Calculated properties

formula  space group  functional  result
K3RbTl4S4  P3m1, No. 156  hybrid DFT (HSE06)  theoretical bandgap energy 2.22 eV
Be2Ge2P3As  C2, No. 5  r2SCAN+rVV10+SOC  electron band mass 0.34 m₀